DFT results

Task: estimate the r²SCAN+rVV10 result for orthorhombic VSe$_5$ [Cmcm, no. 63].
Answer: min. interlayer contact length 3.92 angstrom

Task: estimate the r²SCAN+rVV10 result for hexagonal vanadium ditelluride [P-6m2, no. 187].
Answer: min. interlayer contact length 4.00 angstrom

Task: estimate the r²SCAN+rVV10 result for monoclinic chromium antimony triselenide [P2$_1$/m, no. 11].
Answer: min. interlayer contact length 3.82 angstrom

Task: estimate the r²SCAN+rVV10 result for monoclinic NbNiS$_2$ [P2$_1$/c, no. 14].
Answer: min. interlayer contact length 3.48 angstrom

Q: What does r²SCAN+rVV10 give for monoclinic TaMo$_2$Te$_6$ [C2/m, no. 12]?
A: The min. interlayer contact length is 3.89 angstrom.

Q: What does r²SCAN+rVV10 give for Co2TaS3 [P21/m]?
A: The min. interlayer contact length is 3.53 angstrom.

Task: estimate the r²SCAN+rVV10 result for Au2P2Se6 [C2/m].
Answer: min. interlayer contact length 3.61 angstrom